Simulation summary

Crystal	Space group	Theory	Remark	Energy relative to the composition-weighted average of NaCl and NaF in their Fm-3m forms [meV/atom]
Na4Cl3F	Pm-3m	BLYP	doubtful: the cell and its end members may not have kept one structure	81.37
Na4ClF3	Pm-3m	r2SCAN meta-GGA	doubtful: it includes the strain energy of another functional's geometry	140.4